Q: What does r2SCAN+rVV10 give for a Pbca HfO2 (010)/P2_1/c La2Si2O7 (011) junction?
A: The work of separation per unit area is 1.04 J m⁻², the minimum distance across the interface d_min is 1.99 Å and the interface dipole barrier is 1.72 eV.

Task: estimate the r2SCAN+rVV10 result for Fm-3m Th(110) on P-31m Ta2N(10-10).
Answer: work of separation per unit area 3.58 J m⁻², minimum distance across the interface d_min 2.52 Å and ΔΦ (film relative to the substrate) -1.10 eV

Task: estimate the r2SCAN+rVV10 result for I4/mmm In(101) on Cmcm CrB(010).
Answer: work of separation per unit area 3.13 J m⁻², minimum distance across the interface d_min 2.55 Å and ΔΦ (film relative to the substrate) -0.25 eV

Task: estimate the r2SCAN+rVV10 result for a Ccce AuSn4 (010)/P4mm BaTiO3 (100) junction (remark: this method failed a lab check: work of separation).
Answer: work of separation per unit area 0.66 J m⁻²

Q: What does r2SCAN+rVV10 give for a P6_3/mmc Ru (10-10)/F-43m ErNiSb (110) junction (remark: this method failed a lab check: work of separation)?
A: The work of separation per unit area is 3.55 J m⁻².

Task: estimate the r2SCAN+rVV10 result for Im-3m V(111) on P63/mmc WS2(0001) (remark: this method failed a lab check: work of separation).
Answer: work of separation per unit area 1.58 J m⁻²

Q: What does r2SCAN+rVV10 give for an I4/mmm ZrAl3 (001)/I4/mcm W2B (001) junction?
A: The work of separation per unit area is 4.90 J m⁻², the minimum distance across the interface d_min is 2.61 Å and the ΔΦ (film relative to the substrate) is -0.95 eV.

Task: estimate the r2SCAN+rVV10 result for Tl (0001) on top of LaPO4 (001) (remark: this method failed a lab check: a work of adhesion's change between two substrates).
Answer: interface separation energy 0.41 J m⁻², W_adh (upper limit 2 × metal surface energy) 0.41 J m⁻² and Young's contact angle 97 °

Q: What does r2SCAN+rVV10 give for V (110) on top of BaO (110) (remark: this method failed a lab check: a work of adhesion's change between two substrates)?
A: The interface separation energy is 1.97 J m⁻², the W_adh (upper limit 2 × metal surface energy) is 1.97 J m⁻² and the Young's contact angle is 109 °.

Q: What does r2SCAN+rVV10 give for a P6_3/mmc V2AlC (0001)/Cmcm CsCuO (110) junction (remark: this method failed a lab check: work of separation)?
A: The work of separation per unit area is 0.40 J m⁻².

Task: estimate the r2SCAN+rVV10 result for Pnma BiF3(100) on Pnma GeS(100).
Answer: work of separation per unit area 0.46 J m⁻², minimum distance across the interface d_min 2.77 Å and interface dipole barrier 0.26 eV

Q: What does r2SCAN+rVV10 give for P63/mmc RhTe(10-10) on P63/m Si3N4(10-10) (remark: this method failed a lab check: work of separation)?
A: The work of separation per unit area is 1.11 J m⁻².

Task: estimate the r2SCAN+rVV10 result for a Pnma Ru2Si (010)/Pm-3m NdHg (110) junction.
Answer: work of separation per unit area 3.13 J m⁻², minimum distance across the interface d_min 2.61 Å and ΔΦ (film relative to the substrate) 1.37 eV

Q: What does r2SCAN+rVV10 give for R-3 MgPdF6(01-12) on P63mc AlN(11-20)?
A: The work of separation per unit area is 2.05 J m⁻², the minimum distance across the interface d_min is 1.72 Å and the interface dipole barrier is 2.25 eV.

Task: estimate the r2SCAN+rVV10 result for Co (0001) on top of CaO (110) (remark: this method failed a lab check: a work of adhesion's change between two substrates).
Answer: interface separation energy 1.65 J m⁻², W_adh (upper limit 2 × metal surface energy) 1.65 J m⁻² and Young's contact angle 111 °

Q: What does r2SCAN+rVV10 give for a P6_3/mmc La (0001)/P6_3/mmc Pm (0001) junction?
A: The work of separation per unit area is 1.95 J m⁻², the minimum distance across the interface d_min is 3.67 Å and the ΔΦ (film relative to the substrate) is 0.04 eV.

Task: estimate the r2SCAN+rVV10 result for a F-43m GaP (110)/P-4m2 Ga2AsP (100) [zincblende (110)] junction.
Answer: work of separation per unit interface area 2.07 J m⁻², closest atomic contact across the interface 2.35 Å and interface dipole potential step 0.03 eV

Q: What does r2SCAN+rVV10 give for a P4/mmm TiAl (001)/Pm-3m Ti3AlC (100) junction?
A: The work of separation per unit area is 4.02 J m⁻², the minimum distance across the interface d_min is 2.05 Å and the ΔΦ (film relative to the substrate) is 0.33 eV.

Task: estimate the r2SCAN+rVV10 result for an I-42d CuBSe2 (101)/I4mm BaSrTi2O6 (100) [perovskite (110)] junction.
Answer: work of separation per unit area 0.63 J m⁻², minimum distance across the interface d_min 1.36 Å and interface dipole barrier 1.26 eV

Task: estimate the r2SCAN+rVV10 result for P4/mmm NbRu(111) on R-3m SrCN2(01-12) (remark: this method failed a lab check: work of separation).
Answer: work of separation per unit area 1.58 J m⁻²

Task: estimate the r2SCAN+rVV10 result for a P2_1/m Ta2Se3 (10-1)/Fm-3m CoSi2 (111) junction.
Answer: work of separation per unit area 0.65 J m⁻², minimum distance across the interface d_min 2.42 Å and ΔΦ (film relative to the substrate) -0.63 eV

Task: estimate the r2SCAN+rVV10 result for a Pnma SrCaSi (100)/Cmcm MgTi2O5 (001) junction.
Answer: work of separation per unit area 1.21 J m⁻², minimum distance across the interface d_min 2.24 Å and interface dipole barrier -1.90 eV

Q: What does r2SCAN+rVV10 give for a P4_2/m La2Pd2O5 (100)/P4/ncc Sr3SiO5 (100) junction?
A: The work of separation per unit area is 1.66 J m⁻², the minimum distance across the interface d_min is 2.27 Å and the interface dipole barrier is 2.12 eV.

Q: What does r2SCAN+rVV10 give for In (101) on top of zinc blende-structured BN (110) (remark: this method failed its lab check)?
A: The interface separation energy is 0.49 J m⁻², the W_adh (upper limit 2 × metal surface energy) is 0.49 J m⁻² and the Young's contact angle is 93 °.
In experiments on In on BN (hexagonal), the work of adhesion is 0.115 J/m² (1273 K, liquid metal, wetting angle).

Task: estimate the r2SCAN+rVV10 result for a P4_132 Mo3Al2C (110)/F-43m CdS (110) junction (remark: this method failed a lab check: work of separation).
Answer: work of separation per unit area 1.60 J m⁻²

Task: estimate the r2SCAN+rVV10 result for a R-3m BaNiF6 (11-20)/P6_3/mmc GaS (0001) junction.
Answer: work of separation per unit area 0.26 J m⁻², minimum distance across the interface d_min 2.76 Å and interface dipole barrier 1.11 eV

Q: What does r2SCAN+rVV10 give for a Fd-3m YIr2 (110)/P4/mmm TaRu (101) junction?
A: The work of separation per unit area is 4.51 J m⁻², the minimum distance across the interface d_min is 2.43 Å and the ΔΦ (film relative to the substrate) is -0.15 eV.

Task: estimate the r2SCAN+rVV10 result for a Fm-3m TiC (100)/P2_1/c La2SiO5 (010) junction (remark: this method failed a lab check: work of separation).
Answer: work of separation per unit area 0.87 J m⁻²

Task: estimate the r2SCAN+rVV10 result for a P4/mmm NbRu (101)/P4_2/mnm MgSb2O6 (100) junction (remark: this method failed a lab check: work of separation).
Answer: work of separation per unit area 3.97 J m⁻²

Task: estimate the r2SCAN+rVV10 result for Ag (111) on top of MoN (10−11).
Answer: interface separation energy 2.15 J m⁻², W_adh (upper limit 2 × metal surface energy) 2.15 J m⁻², Young's contact angle 43 ° and film–substrate separation 2.16 Å

Task: estimate the r2SCAN+rVV10 result for a P4_2/nmc ZrO2 (100)/P2/c InTaO4 (110) junction.
Answer: work of separation per unit area 3.24 J m⁻², minimum distance across the interface d_min 1.99 Å and interface dipole barrier -0.91 eV

Q: What does r2SCAN+rVV10 give for a Fddd TiGe2 (001)/F-43m ZnTe (110) junction (remark: this method failed a lab check: work of separation)?
A: The work of separation per unit area is 0.76 J m⁻².